Simulation summary

* C20H20F6O4PS12 in P-1, uniaxial strain ∥ [010]: +1.5%: r2SCAN+D3(BJ) density of states within about 0.4 eV of the Fermi energy 0.068 states/eV per atom
* Ru2CaBa3O9 in P-3m1: DFT (PBEsol) density of states within about 0.4 eV of the Fermi energy 0.584 states/eV per atom